Simulation summary

When the reaction O-AlMe(OiPr)* + H2O2 → O-Al(OMe)(OiPr)* + H2O (oxidant's insertion; following O-H* + AlMe2(OiPr) → O-AlMe(OiPr)* + CH4; the grafted Al is bonded to one O and one OH of the surface) on α-cristobalite SiO<sub>2</sub>(101) with a single-silanol density of 4.9 nm⁻² (1.63 nm² surface cell) is calculated with r2SCAN+rVV10, the length of the newly formed Al–O bond in the product is 1.69 Å and the length of the newly formed C–O bond in the product is 1.40 Å.